First-principles data

DFT (r2SCAN) gives LaIr₆Si₄ in P6̄m2, No. 187 an electric field gradient Vzz at La of -8.99 ×10²¹ V/m², a η of the EFG at La of 0.00, a magnitude of the La quadrupole coupling constant of 44.8 MHz and a highest nuclear quadrupole resonance frequency of lanthanum of 9.60 MHz.